Computed values

With MACE-MPA-0 (machine-learned potential), we obtain for Sc₂CoSn (P4/mmm) an energy of formation of -0.5 eV per atom.
Calculations on Pt2CoPdNi4Si4 (Amm2) with LDA (remark: doubtful: it includes the strain energy of another functional's geometry) yield an energy of formation of -0.7 eV per atom.
Calculations on ordered Sn₀.₅Si₀.₅C₃ (Amm2) with PET-OMAD-S (machine-learned potential) yield an energy of formation of 0.8 eV per atom.
Calculations on Mg₅Au₃ (Cmmm) with LDA (remark: doubtful: it includes the strain energy of another functional's geometry) yield an energy of formation of -0.5 eV per atom.
Calculations on KBrF₂ (R3̄m) with RPA@r2SCAN yield an energy of formation of -1.9 eV per atom.
With r2SCAN, we obtain for HfCrNb2C4 (C2/m) (remark: doubtful: it includes the strain energy of another functional's geometry) an energy of formation of -0.6 eV per atom.
With PBEsol, we obtain for Pb2SnSiP4 (I-4) an energy of formation of 0.1 eV per atom.
With PBEsol, we obtain for ordered ZnSe₀.₁₂₅Te₀.₈₇₅ (Pmm2) an energy of formation of -0.4 eV per atom.
Calculations on Ta₅AlC₂ (P6̄m2) with LDA (remark: doubtful: it includes the strain energy of another functional's geometry) yield an energy of formation of -0.4 eV per atom.
Calculations on ordered SrMgSn₀.₂₅Ge₀.₇₅ (Pm) with LDA (remark: doubtful: it includes the strain energy of another functional's geometry) yield an energy of formation of -0.6 eV per atom.
Calculations on ordered Sn₀.₅Si₀.₂₅Ge₀.₂₅O₂ (I4̄m2) with r2SCAN yield an energy of formation of -2.0 eV per atom.
Calculations on C2N2Te3 (Pnma) with rVV10 yield an energy of formation of 0.5 eV per atom.